Computed values

## the aqueous cleavage of the Ge-O bond of Ge(OH)F2-OSiH3 (a cluster model of SiGe's oxide) by F⁻, 3 further explicit waters, etchant at 1 mol/L, associative path
LC-ωPBE-D3(BJ)/SMD//B3LYP-D4 results
remark: this method missed its lab check
Gibbs energy barrier at 25 °C (largest rise from the reactants or any minimum reached first): 38.1 kJ/mol
log10 of the Eyring rate per bond in s⁻¹ (25 °C, 1 mol/L of etchant): 6.1

## a single In adatom on Pt(111)
r2SCAN+rVV10 results
remark: the program warned about an electronic state
distance to the nearest Pt atom (at the easiest hop's saddle): 2.67 Å
height above the clean surface's outermost atom (at the easiest hop's saddle): 2.27 Å
Bader charge (at the easiest hop's saddle): 0.65 e
magnitude of its Hirshfeld spin moment (at the easiest hop's saddle): 0.00 μB

## titanium monosilicide in Pnma, no. 62, isolated [010] nanowire with a diameter of 1.36 nm, made, 36-atom Ti$_{18}$Si$_{18}$ repeat unit
r2SCAN results
share of the bulk's bonds lost in the ideal cut (bonds of up to 3.08 Å): 18 %
share of undercoordinated atoms in the ideal cut: 58 %

## amorphous InGaZnO$_4$ with 6.9 OH/nm², band of the Al-O stretch of OH bonded to Al (mixed with the Al-O stretch of O bonded to Al, Ga and Zn; the higher in wavenumber of 2 such; one mode per cell) at the reacting site after the step O-AlMe(OiPr)* + H2O → O-Al(OH)(OiPr)* + CH4 (earlier: AlMe2(OiPr) monomer binds at O-H and loses Me as CH4), computational cell 1.2 nm² in area
PBEsol results
remark: one small patch, and a learned potential made the glass; the product may have lower forms
mean length of the stretching bonds: 1.713 Å